Simulation summary

cubic Pt (space group #225), I–vacancy complex by RPBE on rescaled r2SCAN geometries (remark: not checked against measurements; run without spin, though r2SCAN would give the crystal moments; the small cell strains the interstitial, raising its energy) => base-10 logarithm of the number of vacancies per host atom needed to bind half of the iodine atoms at 100 °C -69.7, base-10 logarithm of the number of vacancies per host atom needed to bind half of the iodine atoms at 400 °C -38.8, base-10 logarithm of the number of vacancies per host atom needed to bind half of the iodine atoms at 800 °C -24.5
cubic HfN (space group #225), bound I–vacancy pair, with the vacancy on the Hf site, by DFT-r2SCAN (remark: not checked against measurements; the lowest interstitial has a host atom off its site, which may take a high barrier to reach; the small cell strains the interstitial, raising its energy) => base-10 logarithm of the number of vacancies per host atom needed to bind half of the iodine atoms at 100 °C -93.2, base-10 logarithm of the number of vacancies per host atom needed to bind half of the iodine atoms at 400 °C -51.4, base-10 logarithm of the number of vacancies per host atom needed to bind half of the iodine atoms at 800 °C -32.1
cubic RuAl (space group #221), bound I–vacancy pair, with the vacancy on the Ru site, by RPBE on rescaled r2SCAN geometries (remark: not checked against measurements; the lowest interstitial has a host atom off its site, which may take a high barrier to reach; the small cell strains the interstitial, raising its energy) => base-10 logarithm of the number of vacancies per host atom needed to bind half of the iodine atoms at 100 °C -77.6, base-10 logarithm of the number of vacancies per host atom needed to bind half of the iodine atoms at 400 °C -43.0, base-10 logarithm of the number of vacancies per host atom needed to bind half of the iodine atoms at 800 °C -27.0